Relaxed structures from a DFT study of Nb on Ga's site in Ga7AlAs8 (F-43m)

They can include metastable forms and reference structures, such as a clean host or a free molecule. Learned potentials proposed many of the starting structures, and made any amorphous part.

A periodic cell (Al8As64Ga55Nb, charge +2), relaxed in r2SCAN:
128
Lattice="-11.3396 0 11.3396 0 11.3396 11.3396 -11.3396 11.3396 0" pbc="T T T"
As -4.264 4.262 1.425
As -7.085 7.083 1.429
As -9.931 9.917 1.4
As -1.458 1.45 1.459
As -4.254 1.426 4.255
As -7.085 4.246 4.261
As -1.424 4.261 4.263
As -9.906 7.086 4.25
As -4.252 7.08 4.253
As -12.749 9.924 4.276
As -7.082 9.908 4.256
As -9.912 12.762 4.268
Al -5.672 5.67 5.671
Ga -8.505 8.506 5.686
Al -11.335 11.351 5.685
Ga -14.171 14.172 5.683
As -7.08 1.417 7.08
As -4.262 4.248 7.085
As -9.92 4.259 7.078
As -12.751 7.093 7.093
As -7.09 7.077 7.092
As -1.428 7.082 7.084
As -15.585 9.929 7.089
As -9.923 9.927 7.083
As -4.258 9.908 7.081
As -12.755 12.758 7.09
As -7.09 12.756 7.09
As -9.923 15.588 7.088
Ga -8.513 5.673 8.514
Ga -11.334 8.515 8.507
Ga -5.684 8.507 8.507
Ga -14.165 11.341 8.509
Ga -8.507 11.338 8.507
Ga -17.001 14.166 8.511
Ga -11.339 14.172 8.509
Ga -14.173 16.989 8.503
As -9.878 1.438 9.887
As -12.754 4.275 9.923
As -7.077 4.259 9.92
As -15.582 7.093 9.926
As -9.919 7.094 9.919
As -4.251 7.085 9.907
As -18.398 9.922 9.924
As -12.751 9.925 9.923
As -7.085 9.927 9.923
As -1.412 9.904 9.925
As -15.583 12.759 9.92
As -9.919 12.758 9.919
As -4.268 12.763 9.912
As -12.751 15.593 9.923
As -7.088 15.588 9.923
As -9.914 18.406 9.914
Nb -11.348 0.048 11.335
Al -11.337 5.696 11.335
Ga -14.167 8.514 11.341
Ga -8.507 8.514 11.336
Ga -11.337 11.344 11.336
Al -16.989 11.35 11.337
Al -5.686 11.351 11.333
Ga -14.164 14.172 11.336
Ga -8.509 14.173 11.339
Al -11.337 17 11.335
Ga -19.799 14.217 11.393
Ga -17.004 17.015 11.356
Ga -14.216 19.801 11.389
As -4.277 9.926 12.749
As -15.586 15.587 12.75
As -9.924 15.594 12.75
As -9.924 4.277 12.752
As -12.756 7.09 12.755
As -7.093 7.093 12.75
As -15.593 9.927 12.751
As -9.924 9.925 12.751
As -18.406 12.758 12.762
As -12.754 12.756 12.754
As -7.09 12.758 12.754
As -12.757 18.406 12.758
Ga -14.167 5.68 14.168
Ga -16.992 8.508 14.169
Ga -11.341 8.514 14.167
Ga -14.167 11.336 14.166
Ga -8.509 11.341 14.165
Ga -19.805 11.375 14.21
Ga -22.632 14.222 14.218
Ga -16.995 14.187 14.188
Ga -11.335 14.172 14.164
Ga -5.682 14.17 14.171
Ga -19.832 17.021 14.184
Ga -14.183 16.998 14.184
Ga -8.503 16.989 14.173
Ga -17.017 19.836 14.179
Ga -11.386 19.802 14.215
Ga -14.217 22.621 14.218
As -9.927 7.094 15.582
As -12.752 9.926 15.592
As -7.09 9.928 15.585
As -15.583 12.752 15.584
As -9.919 12.759 15.583
As -18.416 15.604 15.592
As -12.75 15.586 15.586
As -15.585 18.434 15.585
Ga -14.169 8.507 16.994
Ga -17.008 11.356 17.007
Al -11.339 11.351 16.988
Ga -19.824 14.192 17.015
Ga -14.187 14.188 16.997
Ga -8.511 14.165 17.002
Ga -22.661 17.014 17.01
Al -17.004 17.025 17.002
Ga -11.357 17.015 17.004
Ga -19.833 19.833 16.993
Ga -14.179 19.835 17.017
Ga -17.005 22.662 17.005
As -9.926 9.924 18.398
As -12.762 12.757 18.407
As -15.593 15.605 18.413
As -18.421 18.432 18.42
Ga -14.211 11.373 19.805
Ga -17.014 14.193 19.823
Ga -11.388 14.215 19.802
Ga -19.825 16.999 19.825
Ga -14.184 17.02 19.831
Ga -22.629 19.8 19.798
Ga -16.992 19.832 19.832
Ga -19.796 22.615 19.796
Ga -14.218 14.221 22.634
Ga -19.799 19.801 22.629
Ga -17.01 17.014 22.661

A periodic cell (Al8As64Ga55Nb, charge +2), relaxed in r2SCAN:
128
Lattice="-11.3396 0 11.3396 0 11.3396 11.3396 -11.3396 11.3396 0" pbc="T T T"
Nb 0.002 -0.002 -0.002
As -1.436 1.442 1.437
As -4.265 4.267 1.433
As -7.08 7.082 1.429
As -9.898 9.901 1.436
As -4.262 1.43 4.262
As -7.084 4.258 4.252
As -1.433 4.266 4.264
As -9.909 7.081 4.257
As -4.256 7.088 4.255
As -12.754 9.929 4.268
As -7.078 9.906 4.259
As -9.925 12.76 4.269
Al -5.668 5.67 5.668
Ga -8.509 8.509 5.685
Al -11.336 11.342 5.687
Ga -14.17 14.169 5.686
As -7.079 1.433 7.08
As -9.903 4.261 7.078
As -4.252 4.257 7.084
As -12.754 7.092 7.086
As -7.082 7.086 7.08
As -1.43 7.08 7.079
As -15.586 9.924 7.086
As -9.922 9.927 7.093
As -4.262 9.906 7.077
As -12.751 12.756 7.092
As -7.085 12.76 7.085
As -9.919 15.593 7.084
Ga -8.507 5.689 8.508
Ga -11.339 8.511 8.506
Ga -5.685 8.507 8.509
Ga -14.169 11.339 8.505
Ga -8.505 11.345 8.505
Ga -16.99 14.169 8.508
Ga -11.333 14.174 8.505
Ga -14.169 16.994 8.509
As -9.899 1.441 9.898
As -12.755 4.274 9.924
As -7.078 4.26 9.904
As -15.588 7.091 9.917
As -9.924 7.095 9.924
As -4.258 7.08 9.909
As -18.404 9.925 9.919
As -12.754 9.926 9.922
As -7.093 9.927 9.921
As -1.437 9.901 9.896
As -15.583 12.754 9.925
As -9.921 12.758 9.921
As -4.27 12.759 9.924
As -12.752 15.586 9.922
As -7.085 15.593 9.919
As -9.92 18.407 9.919
Al -11.339 5.692 11.34
Ga -14.169 8.509 11.335
Ga -8.506 8.51 11.339
Al -16.986 11.338 11.339
Ga -11.337 11.343 11.337
Al -5.688 11.342 11.336
Ga -14.169 14.173 11.339
Ga -8.505 14.174 11.334
Al -11.336 16.991 11.335
Ga -19.797 14.222 11.385
Ga -17.009 17.009 11.352
Ga -14.218 19.801 11.385
As -9.924 4.274 12.755
As -12.755 7.096 12.755
As -7.086 7.092 12.754
As -15.582 9.923 12.755
As -9.922 9.926 12.753
As -4.268 9.928 12.754
As -18.403 12.757 12.752
As -12.754 12.758 12.753
As -7.092 12.756 12.752
As -15.588 15.592 12.755
As -9.922 15.586 12.752
As -12.753 18.406 12.752
Ga -14.171 5.689 14.171
Ga -16.993 8.509 14.168
Ga -11.335 8.509 14.169
Ga -14.169 11.344 14.169
Ga -8.506 11.339 14.168
Ga -19.795 11.389 14.221
Ga -22.638 14.226 14.221
Ga -17.001 14.188 14.184
Ga -11.339 14.173 14.169
Ga -5.686 14.17 14.171
Ga -19.832 17.018 14.181
Ga -14.183 17.004 14.184
Ga -8.509 16.995 14.168
Ga -17.013 19.838 14.181
Ga -11.387 19.799 14.219
Ga -14.217 22.641 14.216
As -9.917 7.091 15.588
As -12.756 9.923 15.581
As -7.086 9.925 15.587
As -15.588 12.761 15.588
As -9.925 12.754 15.583
As -18.422 15.599 15.593
As -12.754 15.592 15.588
As -15.593 18.428 15.593
Ga -14.168 8.508 16.992
Al -11.339 11.338 16.986
Ga -17.007 11.358 17.006
Ga -19.83 14.187 17.012
Ga -14.183 14.187 17.002
Ga -8.507 14.169 16.99
Ga -22.662 17.015 17.008
Al -17.005 17.012 17.005
Ga -11.352 17.01 17.009
Ga -19.83 19.836 16.999
Ga -14.18 19.837 17.013
Ga -17.011 22.666 17.011
As -9.92 9.925 18.405
As -12.752 12.755 18.403
As -15.593 15.599 18.422
As -18.42 18.424 18.419
Ga -14.223 11.387 19.794
Ga -17.012 14.187 19.831
Ga -11.385 14.223 19.796
Ga -19.829 17.003 19.829
Ga -14.181 17.018 19.831
Ga -22.629 19.799 19.794
Ga -16.999 19.835 19.829
Ga -19.798 22.634 19.798
Ga -14.222 14.226 22.638
Ga -19.795 19.799 22.627
Ga -17.009 17.015 22.661

A periodic cell (Al8As64Ga55Nb, atomic moments summing to 1.4 μB), relaxed in r2SCAN:
128
Lattice="-11.3396 0 11.3396 0 11.3396 11.3396 -11.3396 11.3396 0" pbc="T T T"
Ga -2.857 2.856 -0.001
As -4.266 4.264 1.421
As -7.078 7.076 1.42
As -1.463 1.462 1.463
As -9.878 9.877 1.464
Ga 0 2.856 2.857
Ga -8.485 11.341 2.856
As -4.266 1.419 4.265
As -7.087 4.254 4.254
As -1.422 4.264 4.266
As -9.922 7.076 4.264
As -4.256 7.086 4.255
As -12.758 9.922 4.256
As -7.078 9.919 4.264
As -9.925 12.756 4.257
Al -5.67 5.669 5.67
Ga -8.506 8.503 5.675
Ga -2.835 8.504 5.666
Al -11.341 11.338 5.67
Ga -14.176 14.173 5.675
Ga -8.505 14.173 5.667
As -7.077 1.42 7.077
As -9.919 4.263 7.076
As -4.254 4.254 7.087
As -12.759 7.088 7.088
As -7.085 7.085 7.085
As -1.42 7.076 7.077
As -15.591 9.92 7.089
As -9.924 9.923 7.087
As -4.265 9.919 7.077
As -12.756 12.755 7.086
As -7.088 12.758 7.088
As -9.921 15.59 7.089
Ga -8.505 5.675 8.505
Ga -11.338 8.504 8.505
Ga -5.675 8.503 8.506
Ga -14.175 11.341 8.505
Ga -8.505 11.337 8.504
Ga -2.857 11.341 8.484
Ga -17.005 14.174 8.505
Ga -11.342 14.174 8.505
Ga -5.668 14.173 8.505
Ga -14.175 17.005 8.506
Ga -8.505 17.011 8.505
Ga -11.338 19.824 8.486
As -9.879 1.462 9.878
As -12.759 4.256 9.923
As -7.077 4.263 9.92
As -15.593 7.088 9.921
As -9.926 7.085 9.925
As -4.264 7.076 9.922
As -18.425 9.922 9.923
As -12.758 9.921 9.922
As -7.087 9.923 9.924
As -1.464 9.878 9.878
As -15.594 12.755 9.925
As -9.923 12.756 9.922
As -4.258 12.756 9.925
As -12.757 15.592 9.924
As -7.089 15.59 9.921
As -9.925 18.422 9.924
Al -11.341 5.668 11.34
Ga -14.176 8.504 11.342
Ga -8.505 8.503 11.338
Al -17.01 11.338 11.34
Ga -11.34 11.339 11.34
Al -5.67 11.338 11.34
Ga -19.824 14.195 11.343
Ga -14.175 14.174 11.338
Ga -8.505 14.174 11.342
Ga -17.01 17.008 11.346
Al -11.341 17.008 11.34
Ga -14.195 19.824 11.344
Ga -8.486 19.824 11.338
Nb -11.34 22.674 11.341
As -9.923 4.256 12.758
As -12.756 7.085 12.755
As -7.088 7.088 12.76
As -15.593 9.923 12.757
As -9.922 9.921 12.758
As -4.257 9.922 12.758
As -18.422 12.755 12.756
As -12.758 12.757 12.758
As -7.086 12.755 12.755
As -15.592 15.59 12.76
As -9.924 15.592 12.756
As -12.757 18.421 12.757
Ga -14.176 5.674 14.175
Ga -17.006 8.504 14.174
Ga -11.342 8.504 14.175
Ga -14.176 11.337 14.175
Ga -8.505 11.342 14.175
Ga -17.013 14.174 14.175
Ga -11.338 14.174 14.175
Ga -5.676 14.173 14.176
Ga -19.844 17.007 14.176
Ga -14.175 17.01 14.175
Ga -8.506 17.005 14.175
Ga -17.007 19.843 14.176
Ga -11.344 19.824 14.195
Ga -14.196 22.676 14.196
As -9.921 7.088 15.592
As -12.757 9.923 15.593
As -7.089 9.92 15.591
As -15.592 12.759 15.592
As -9.926 12.755 15.595
As -18.426 15.592 15.595
As -12.76 15.59 15.592
As -15.595 18.424 15.595
Ga -17.01 11.345 17.009
Al -11.34 11.338 17.01
Ga -14.175 14.174 17.013
Ga -8.505 14.174 17.005
Ga -22.674 17.01 17.011
Al -17.01 17.008 17.01
Ga -11.346 17.009 17.01
Ga -19.844 19.843 17.013
Ga -14.175 19.843 17.007
Ga -17.011 22.673 17.011
As -9.923 9.922 18.425
As -12.756 12.755 18.422
As -15.595 15.593 18.426
As -18.425 18.423 18.425
Ga -11.343 14.195 19.824
Ga -14.176 17.007 19.844
Ga -17.013 19.843 19.844
Ga -19.825 22.676 19.825
Ga -17.011 17.01 22.674

A periodic cell (Al8As64Ga55Nb, charge +1, atomic moments summing to 0.7 μB), relaxed in r2SCAN:
128
Lattice="-11.3396 0 11.3396 0 11.3396 11.3396 -11.3396 11.3396 0" pbc="T T T"
As -4.266 4.263 1.423
As -7.08 7.086 1.424
As -1.467 1.431 1.455
As -9.869 9.913 1.455
As -7.087 4.26 4.249
As -4.269 1.424 4.265
As -1.427 4.26 4.26
As -9.913 7.088 4.255
As -4.252 7.084 4.251
As -12.755 9.925 4.262
As -7.073 9.915 4.262
As -9.924 12.762 4.263
Al -5.668 5.671 5.666
Ga -8.505 8.51 5.679
Al -11.338 11.342 5.677
Ga -14.174 14.169 5.679
As -7.07 1.428 7.07
As -9.909 4.257 7.077
As -4.25 4.26 7.083
As -12.755 7.088 7.082
As -7.085 7.084 7.082
As -1.427 7.085 7.079
As -15.59 9.921 7.088
As -9.924 9.926 7.089
As -4.268 9.915 7.069
As -12.751 12.757 7.088
As -7.086 12.762 7.085
As -9.919 15.596 7.085
Ga -8.507 5.681 8.507
Ga -11.339 8.506 8.502
Ga -5.682 8.508 8.503
Ga -14.171 11.341 8.503
Ga -8.504 11.343 8.502
Ga -16.993 14.172 8.501
Ga -11.336 14.177 8.503
Ga -14.171 17.004 8.508
As -9.872 1.431 9.878
As -12.755 4.26 9.922
As -7.075 4.259 9.909
As -15.59 7.089 9.916
As -9.926 7.091 9.923
As -4.26 7.086 9.913
As -18.412 9.925 9.919
As -12.754 9.925 9.919
As -7.09 9.926 9.921
As -1.466 9.913 9.876
As -15.586 12.757 9.923
As -9.921 12.76 9.919
As -4.266 12.761 9.919
As -12.753 15.592 9.921
As -7.087 15.595 9.917
As -9.927 18.422 9.921
Nb -11.338 0.001 11.34
Al -11.34 5.678 11.337
Ga -14.171 8.506 11.335
Ga -8.505 8.507 11.337
Al -16.997 11.34 11.338
Ga -11.338 11.343 11.336
Al -5.679 11.342 11.335
Ga -14.171 14.177 11.337
Ga -8.504 14.177 11.335
Ga -17.007 17.011 11.345
Al -11.338 17.002 11.336
Ga -19.812 14.204 11.359
Ga -14.202 19.821 11.36
As -12.751 18.423 12.75
As -9.924 4.26 12.752
As -12.753 7.09 12.751
As -7.086 7.09 12.754
As -15.585 9.924 12.753
As -9.922 9.925 12.753
As -4.265 9.925 12.754
As -18.41 12.76 12.753
As -12.754 12.76 12.753
As -7.089 12.758 12.751
As -15.589 15.594 12.756
As -9.923 15.591 12.752
Ga -14.17 5.679 14.167
Ga -8.5 5.673 14.173
Ga -16.996 8.509 14.171
Ga -11.337 8.506 14.17
Ga -14.172 11.344 14.169
Ga -8.505 11.341 14.17
Ga -19.804 11.367 14.211
Ga -22.659 14.203 14.2
Ga -17.006 14.185 14.177
Ga -11.339 14.177 14.17
Ga -5.682 14.172 14.172
Ga -14.175 17.012 14.173
Ga -8.509 17.004 14.167
Ga -17.009 19.838 14.177
Ga -11.362 19.824 14.198
Ga -14.214 22.657 14.212
As -9.919 7.088 15.588
As -12.755 9.925 15.583
As -7.087 9.921 15.586
As -15.589 12.763 15.587
As -9.926 12.756 15.585
As -18.425 15.599 15.591
As -12.756 15.597 15.588
As -15.591 18.424 15.592
Ga -14.173 8.511 16.995
Al -11.34 11.34 16.996
Ga -17.009 11.353 17.004
Ga -19.838 14.184 17.009
Ga -14.177 14.185 17.003
Ga -8.503 14.171 16.992
Ga -22.67 17.014 17.008
Al -17.008 17.011 17.005
Ga -11.344 17.011 17.006
Ga -19.838 19.839 17.003
Ga -14.178 19.84 17.009
Ga -17.01 22.667 17.008
As -9.921 9.924 18.411
As -12.755 12.759 18.41
As -15.591 15.599 18.421
As -18.425 18.423 18.421
Ga -14.215 11.365 19.8
Ga -17.01 14.185 19.834
Ga -11.361 14.202 19.813
Ga -19.84 17.012 19.839
Ga -14.175 17.012 19.837
Ga -22.656 19.823 19.813
Ga -17.007 19.838 19.836
Ga -19.802 22.657 19.801
Ga -14.207 14.206 22.655
Ga -17.011 17.015 22.666
Ga -19.814 19.819 22.651

A periodic cell (Al4As32Ga27Nb, charge +2), relaxed in HSE06 with forces of up to 0.17 eV/Å left:
64
Lattice="0 11.3396 0 -11.3396 0 0 0 0 11.3396" pbc="T T T"
Ga -8.479 2.86 0.041
Al -0.008 5.665 0.003
Ga -2.867 8.473 0.024
Al -5.675 11.332 0.003
Nb -0.067 11.274 0.059
As -7.071 1.42 1.414
As -1.432 1.478 1.427
As -9.919 4.269 1.414
As -4.252 4.259 1.42
As -7.081 7.087 1.42
As -1.413 7.082 1.41
As -9.863 9.908 1.428
As -4.258 9.927 1.41
Ga -5.668 2.847 2.837
Ga -8.494 5.672 2.836
Ga -2.839 5.684 2.834
Ga -5.656 8.5 2.834
Ga -8.462 0.055 2.875
Ga -11.285 2.878 2.875
Ga -0.026 8.474 2.862
Ga -2.865 11.313 2.862
As -1.425 4.26 4.247
As -7.079 9.915 4.248
As -9.929 1.411 4.272
As -4.259 1.423 4.254
As -7.086 4.254 4.252
As -9.917 7.081 4.255
As -4.261 7.079 4.257
As -1.414 9.926 4.253
Ga -8.5 2.84 5.665
Ga -2.84 2.846 5.662
Al -5.675 5.665 5.671
Ga -0.002 5.664 5.671
Ga -8.494 8.5 5.662
Ga -2.839 8.501 5.653
Ga -5.675 11.338 5.672
Al -0.008 11.332 5.67
As -7.095 1.425 7.092
As -1.417 1.42 7.066
As -9.916 4.245 7.092
As -4.255 4.254 7.08
As -7.086 7.085 7.081
As -1.424 7.087 7.076
As -9.919 9.922 7.066
As -4.252 9.915 7.076
Ga -2.879 0.055 8.458
Ga -5.669 2.84 8.496
Ga -0.044 2.86 8.475
Ga -8.5 5.671 8.496
Ga -2.841 5.672 8.489
Ga -11.285 8.461 8.458
Ga -5.667 8.499 8.489
Ga -8.48 11.296 8.475
As -4.277 1.411 9.925
As -7.095 4.245 9.912
As -1.417 4.269 9.914
As -9.929 7.063 9.925
As -4.258 7.081 9.912
As -7.071 9.922 9.914
As -1.435 9.905 9.858
As -9.986 1.353 9.983
Ga -2.879 2.877 11.279
Ga -5.675 5.665 11.338
Ga -8.463 8.461 11.28

A periodic cell (Al4As32Ga27Nb, charge +1, net moment 1 μB), relaxed in HSE06 with forces of up to 0.17 eV/Å left:
64
Lattice="0 11.3396 0 -11.3396 0 0 0 0 11.3396" pbc="T T T"
Ga -8.489 2.859 0.005
Ga -2.862 8.47 0.005
Nb -0.044 11.29 0.036
As -7.087 1.416 1.396
As -1.433 1.496 1.428
As -9.915 4.268 1.41
As -4.26 4.259 1.411
As -7.076 7.09 1.416
As -1.409 7.081 1.409
As -9.879 9.874 1.447
As -4.248 9.929 1.4
Ga -5.675 2.835 2.819
Ga -8.497 5.675 2.829
Ga -2.84 5.681 2.825
Ga -5.649 8.504 2.827
Ga -2.845 11.326 2.843
Ga -8.482 0.038 2.854
Ga -11.309 2.877 2.859
Ga -0.004 8.468 2.858
As -4.259 1.419 4.239
As -7.083 4.253 4.241
As -1.424 4.269 4.249
As -7.079 9.915 4.237
As -1.405 9.921 4.245
As -9.932 1.418 4.26
As -9.918 7.073 4.26
As -4.259 7.077 4.256
Ga -2.838 8.508 5.65
Ga -8.499 2.838 5.659
Ga -2.838 2.838 5.653
Ga -11.336 5.662 5.669
Al -5.676 5.663 5.669
Ga -8.498 8.505 5.659
Ga -5.673 11.337 5.66
Al -0.005 11.338 5.667
As -7.086 1.421 7.081
As -1.412 1.431 7.069
As -9.915 4.251 7.078
As -4.248 4.253 7.076
As -7.084 7.091 7.078
As -1.422 7.083 7.062
As -9.92 9.923 7.068
As -4.255 9.92 7.077
Ga -2.856 0.039 8.467
Ga -5.664 2.837 8.493
Ga -0.004 2.85 8.483
Ga -8.497 5.668 8.492
Ga -2.84 5.679 8.49
Ga -11.313 8.475 8.463
Ga -5.676 8.512 8.498
Ga -8.497 11.326 8.481
As -9.949 1.418 9.942
As -4.261 1.414 9.919
As -7.081 4.253 9.909
As -1.414 4.267 9.898
As -9.928 7.069 9.91
As -4.269 7.081 9.91
As -7.089 9.934 9.917
As -1.449 9.878 9.864
Ga -2.862 2.876 11.292
Ga -5.677 5.668 11.333
Al -0.004 5.664 11.332
Ga -8.479 8.471 11.297
Al -5.671 11.337 11.333

A periodic cell (Al4As32Ga27Nb, net moment 2 μB), relaxed in HSE06:
64
Lattice="0 11.3396 0 -11.3396 0 0 0 0 11.3396" pbc="T T T"
Al -0.009 5.665 0.004
Al -5.675 11.331 0.004
Nb -0.024 11.316 0.017
As -7.087 1.419 1.408
As -9.921 4.252 1.408
As -4.262 4.263 1.416
As -7.076 7.078 1.416
As -1.417 7.094 1.413
As -4.246 9.923 1.412
As -1.463 1.467 1.459
As -9.873 9.877 1.459
Ga -5.673 2.833 2.828
Ga -11.333 2.853 2.85
Ga -8.507 5.667 2.828
Ga -2.834 5.678 2.83
Ga -5.662 8.506 2.83
Ga -8.487 0.007 2.85
Ga -2.861 0.01 2.856
Ga -11.33 8.479 2.856
As -7.087 4.253 4.247
As -1.416 9.923 4.242
As -9.933 1.407 4.255
As -4.271 1.422 4.267
As -1.42 4.263 4.258
As -9.917 7.069 4.268
As -4.259 7.081 4.253
As -7.077 9.92 4.258
Ga -5.678 0.002 5.674
Ga -8.508 2.831 5.658
Ga -2.832 2.834 5.67
Ga -11.338 5.662 5.674
Al -5.675 5.665 5.67
Ga -8.506 8.508 5.67
Ga -2.834 8.505 5.656
Al -0.008 11.332 5.671
As -7.083 1.426 7.078
As -1.413 1.419 7.084
As -9.913 4.257 7.078
As -4.252 4.254 7.083
As -7.086 7.087 7.083
As -1.42 7.079 7.072
As -9.922 9.927 7.084
As -4.261 9.92 7.072
Ga -8.492 0.009 8.488
Ga -2.855 0.007 8.483
Ga -11.331 2.848 8.488
Ga -5.663 2.831 8.504
Ga -8.508 5.677 8.504
Ga -2.831 5.667 8.502
Ga -11.333 8.485 8.483
Ga -5.673 8.508 8.502
As -9.897 1.442 9.893
As -4.26 1.407 9.929
As -7.082 4.257 9.909
As -1.413 4.252 9.917
As -9.932 7.08 9.929
As -4.272 7.069 9.912
As -7.088 9.927 9.917
As -1.464 9.876 9.867
Ga -8.492 2.848 11.327
Ga -2.854 2.853 11.33
Ga -5.678 5.662 11.334
Ga -8.488 8.486 11.33
Ga -2.861 8.479 11.325

A periodic cell (Al4As32Ga27Nb, charge -1, net moment 3 μB), relaxed in HSE06:
64
Lattice="0 11.3396 0 -11.3396 0 0 0 0 11.3396" pbc="T T T"
Ga -2.836 2.821 0.021
Al -0.01 5.662 0.005
Ga -8.519 8.504 0.021
Al -5.678 11.33 0.005
As -7.094 1.411 1.42
As -1.445 1.395 1.442
As -9.929 4.246 1.42
As -4.26 4.259 1.413
As -7.081 7.08 1.413
As -1.419 7.091 1.413
As -9.945 9.895 1.442
As -4.249 9.921 1.413
Ga -2.854 0.009 2.848
Ga -5.674 2.829 2.834
Ga -0.024 2.821 2.833
Ga -8.511 5.666 2.834
Ga -2.833 5.672 2.83
Ga -11.331 8.486 2.848
Ga -5.668 8.506 2.83
Ga -8.519 11.316 2.832
As -1.419 9.921 4.243
As -9.935 1.405 4.253
As -4.271 1.42 4.267
As -7.092 4.248 4.251
As -1.417 4.258 4.257
As -9.92 7.069 4.266
As -4.261 7.079 4.256
As -7.082 9.923 4.257
Ga -5.671 0.002 5.666
Ga -8.515 2.826 5.664
Ga -2.839 2.829 5.671
Ga -11.338 5.669 5.666
Al -5.678 5.662 5.674
Ga -8.511 8.501 5.671
Ga -2.834 8.505 5.662
Al -0.011 11.329 5.672
As -7.074 1.418 7.069
As -1.424 1.41 7.089
As -4.257 4.247 7.089
As -9.922 4.266 7.069
As -7.093 7.083 7.089
As -1.417 7.079 7.077
As -9.929 9.916 7.089
As -4.26 9.922 7.077
Ga -5.67 2.824 8.511
Ga -0.004 2.864 8.473
Ga -8.515 5.67 8.511
Ga -2.84 5.666 8.506
Ga -5.674 8.5 8.506
Ga -0.024 8.503 8.514
Ga -8.476 11.336 8.473
Ga -2.837 11.315 8.514
As -9.796 1.544 9.789
As -4.257 1.405 9.931
As -1.426 4.248 9.926
As -7.074 4.266 9.918
As -9.935 7.083 9.931
As -4.271 7.069 9.917
As -7.092 9.914 9.926
As -1.444 9.895 9.94
Nb -11.258 0.082 11.255
Ga -8.477 2.863 11.338
Ga -5.671 5.669 11.334
Ga -2.852 8.488 11.326

A periodic cell (Al4As32Ga27Nb, charge -2), relaxed in HSE06:
64
Lattice="0 11.3396 0 -11.3396 0 0 0 0 11.3396" pbc="T T T"
Ga -2.844 2.809 0.033
Al -0.008 5.655 0.004
Ga -8.53 8.496 0.033
Al -5.685 11.332 0.004
As -7.095 1.409 1.422
As -1.418 1.389 1.413
As -9.932 4.244 1.422
As -4.26 4.267 1.409
As -7.072 7.079 1.409
As -1.417 7.083 1.413
As -9.949 9.922 1.414
As -4.258 9.923 1.413
Ga -2.845 0.021 2.839
Ga -5.674 2.831 2.82
Ga -0.039 2.809 2.839
Ga -8.509 5.666 2.82
Ga -2.835 5.677 2.832
Ga -11.319 8.496 2.839
Ga -5.664 8.504 2.832
Ga -8.529 11.302 2.839
As -7.09 4.25 4.246
As -9.935 1.405 4.259
As -4.262 1.431 4.258
As -1.413 4.267 4.257
As -9.91 7.078 4.258
As -4.263 7.077 4.259
As -7.073 9.927 4.258
As -1.417 9.923 4.252
Ga -8.516 2.824 5.656
Ga -2.825 2.831 5.671
Al -5.679 5.661 5.675
Ga -0.002 5.676 5.659
Ga -8.51 8.515 5.671
Ga -2.836 8.504 5.658
Ga -5.664 11.338 5.66
Al -0.008 11.332 5.68
As -7.07 1.422 7.065
As -1.426 1.409 7.093
As -4.251 4.25 7.086
As -9.918 4.27 7.064
As -7.09 7.089 7.086
As -1.413 7.079 7.068
As -9.932 9.913 7.093
As -4.26 9.927 7.068
Ga -8.485 0.007 8.481
Ga -5.662 2.824 8.511
Ga -11.332 2.856 8.48
Ga -8.515 5.679 8.511
Ga -2.825 5.665 8.504
Ga -5.674 8.515 8.504
Ga -0.039 8.496 8.527
Ga -2.844 11.302 8.527
As -9.852 1.488 9.848
As -4.265 1.405 9.931
As -1.426 4.244 9.927
As -7.07 4.27 9.914
As -9.935 7.075 9.931
As -4.262 7.077 9.905
As -7.096 9.913 9.927
As -1.419 9.921 9.947
Nb -11.299 0.041 11.294
Ga -8.485 2.855 11.329
Ga -5.664 5.676 11.337
Ga -2.845 8.495 11.315

A periodic cell (Al4As32Ga27Nb, charge -2, net moment 2 μB), relaxed in HSE06:
64
Lattice="0 11.3396 0 -11.3396 0 0 0 0 11.3396" pbc="T T T"
Ga -2.831 2.803 0.035
Ga -8.474 2.87 0.017
Al -0.012 5.665 0.007
Ga -8.532 8.503 0.038
Al -5.677 11.33 0.005
As -7.094 1.407 1.423
As -1.419 1.358 1.417
As -9.938 4.244 1.422
As -4.258 4.256 1.415
As -7.083 7.071 1.417
As -1.419 7.095 1.415
As -9.97 9.917 1.431
As -4.258 9.916 1.417
Ga -5.677 2.824 2.841
Ga -0.037 2.803 2.828
Ga -8.519 5.655 2.843
Ga -2.838 5.671 2.834
Ga -11.334 8.493 2.849
Ga -5.68 8.5 2.838
Ga -8.53 11.313 2.832
Ga -2.844 11.336 2.84
As -4.255 1.42 4.249
As -9.929 1.41 4.258
As -7.093 4.244 4.255
As -1.419 4.255 4.254
As -9.918 7.076 4.258
As -4.264 7.077 4.26
As -7.088 9.924 4.259
As -1.422 9.915 4.254
Ga -5.66 0.004 5.655
Ga -8.518 2.825 5.679
Ga -2.846 2.824 5.672
Ga -11.337 5.672 5.66
Al -5.682 5.658 5.677
Ga -8.521 8.495 5.677
Ga -2.842 8.499 5.677
Al -0.01 11.33 5.673
As -7.062 1.411 7.059
As -1.428 1.407 7.089
As -4.259 4.245 7.088
As -9.928 4.275 7.067
As -7.093 7.084 7.088
As -1.421 7.071 7.08
As -9.939 9.912 7.091
As -4.264 9.923 7.084
Ga -5.681 2.825 8.514
Ga -0.023 2.87 8.469
Ga -8.518 5.668 8.515
Ga -2.849 5.654 8.515
Ga -5.683 8.495 8.517
Ga -0.041 8.502 8.527
Ga -8.465 11.315 8.461
Ga -2.836 11.313 8.526
As -9.729 1.605 9.723
As -4.26 1.41 9.926
As -1.427 4.244 9.934
As -7.07 4.274 9.924
As -9.936 7.085 9.932
As -4.264 7.076 9.913
As -7.096 9.912 9.935
As -1.434 9.916 9.965
Nb -11.184 0.142 11.178
Ga -5.665 5.672 11.333
Ga -2.853 8.492 11.329
